compound & case & method & weight of Ni-centered 3d orbitals in the relaxed anion's excess-electron orbital [%] & weight of O-centered 2p orbitals in the relaxed anion's excess-electron orbital [%] & excess-electron orbital RMS radius (optimised anion) [Å] \\
\hline
gaseous Ni(OH)(dmap) & name: (1-dimethylamino-2-propoxo)(hydroxo)nickel & ωB97M-V//ωB97X-D3(BJ) & 90 & 8 & 1.0 \\